MgTaCoIr [F-43m] was studied in DFT (r2SCAN), where its highest spin moment in any atom-centred sphere equals 1.51 Bohr magnetons. Within DFT (r2SCAN), Y2CoRuZn [Imm2] is found to have a highest spin moment in any atom-centred sphere of 1.52 Bohr magnetons. Y3FeAlS7 [P63, no. 173] was studied in DFT (r2SCAN), where its highest spin moment in any atom-centred sphere equals 3.32 Bohr magnetons, its average spin splitting in the highest 1 eV of occupied states equals 0.018 eV, its avg. spin splitting (CBM to CBM + 1 eV) equals 0.009 eV and its altermagnetic stabilisation energy, min E_other − min E_AM equals 0.0 meV per magnetic atom. MnPdAu [Cm, no. 8] was studied in DFT (r2SCAN), where its highest spin moment in any atom-centred sphere equals 4.16 Bohr magnetons.